First-principles data

SrIr₂In₂ (I4/mmm)
functional: OFR2
electronic DOS in a window of about ±0.4 eV centered on the Fermi energy: 0.528 states/eV per atom

CoAgAl2 (P-3m1), Hg substituting for Al, 1 in 18
functional: r2SCAN
electronic DOS in a window of about ±0.4 eV centered on the Fermi energy: 0.362 states/eV per atom
spin polarization near the Fermi level: -17.97 %
total magnetization of the cell: 9.964 μ_B
largest on-site spin moment: 1.348 μ_B

LaAu9Zn3 (P-1), neutral Au vacancy (12-fold site), 26-atom cell
functional: PBEsol
electronic DOS in a window of about ±0.4 eV centered on the Fermi energy: 0.353 states/eV per atom

Ca₂Ni₄PAs₃ (C222), Sb on the As site (4-fold site), 1 in 9
functional: r²SCAN+SOC
electronic DOS in a window of about ±0.4 eV centered on the Fermi energy: 0.560 states/eV per atom

HfPd₂Te₆ (P3̄m1), Pt on the Pd site, 1 in 8
functional: r²SCAN+D3(BJ)
electronic DOS in a window of about ±0.4 eV centered on the Fermi energy: 0.449 states/eV per atom

Mg₃AlB₈ (P6/mmm), neutral Al-on-Mg antisite (site 1 of 2), 48-atom cell
functional: r²SCAN+D4
electronic DOS in a window of about ±0.4 eV centered on the Fermi energy: 0.160 states/eV per atom

Zr₂FePd₉ (P4/mmm), Ta on the Zr site, 1 in 4
functional: OFR2
electronic DOS in a window of about ±0.4 eV centered on the Fermi energy: 0.401 states/eV per atom
spin polarization near the Fermi level: -36.39 %
total magnetization of the cell: 8.716 μ_B
largest on-site spin moment: 3.436 μ_B

SrCuGa₆ (P4/mmm), neutral O in an interstitial position, 32-atom cell
functional: HSE06
electronic DOS in a window of about ±0.4 eV centered on the Fermi energy: 0.188 states/eV per atom

ZrNi₃Ge₂Si₂ (Pm), neutral Ni-on-Zr antisite, 32-atom cell
functional: LDA
electronic DOS in a window of about ±0.4 eV centered on the Fermi energy: 0.496 states/eV per atom

LaIr2GaGe (P4/nmm), neutral Ga interstitial, 30-atom cell
functional: PBEsol
electronic DOS in a window of about ±0.4 eV centered on the Fermi energy: 0.453 states/eV per atom

PtCoGe (P3m1), neutral Co-site vacancy (14-fold site), 36-atom cell
functional: PBEsol
remark: doubtful
electronic DOS in a window of about ±0.4 eV centered on the Fermi energy: 0.713 states/eV per atom

AgCu3 (P4/mmm), Zn substituting for Ag, 25% Zn
functional: HSE12
electronic DOS in a window of about ±0.4 eV centered on the Fermi energy: 0.197 states/eV per atom

Nb3CoRu2Si3 (Amm2)
functional: optB88-vdW
electronic DOS in a window of about ±0.4 eV centered on the Fermi energy: 0.768 states/eV per atom

YTaGe (P4/nmm)
functional: HISS
electronic DOS in a window of about ±0.4 eV centered on the Fermi energy: 0.593 states/eV per atom

Ba₂AgB₂O₆ (C2/m), C on the B site, 1 in 6
functional: r²SCAN+SOC
remark: doubtful: the average over energy may be far from the value at the Fermi level itself, and can even change the other way
electronic DOS in a window of about ±0.4 eV centered on the Fermi energy: 0.119 states/eV per atom

VRh6Al (P4/mmm), Ni substituting for Rh (site 2 of 2), 1 in 24
functional: PBEsol
electronic DOS in a window of about ±0.4 eV centered on the Fermi energy: 0.835 states/eV per atom